Q: What does DFT (r2SCAN) give for CuMnHfS4 (space group Imma)?
A: The DOS-weighted average phonon frequency ω_av is 200 cm⁻¹, the Debye temperature from the first moment of the phonon density of states is 384 K, the width of the largest phonon bandgap is 0 cm⁻¹, the zero-point vibrational energy (ZPVE) is 37.3 meV per atom and the c_v at 298 K is 0.375 kJ/(kg K).

Q: What does r2SCAN + SOC give for electron transport in TiSnO4 (space group Cm)?
A: The maximum power factor per unit relaxation time (PF/τ) at room temperature is 4.7 ×10¹⁰ W/(m K² s), the maximum power factor per unit relaxation time (PF/τ) at 600 K is 12 ×10¹⁰ W/(m K² s) and the maximum power factor per unit relaxation time (PF/τ) at 900 K is 17 ×10¹⁰ W/(m K² s).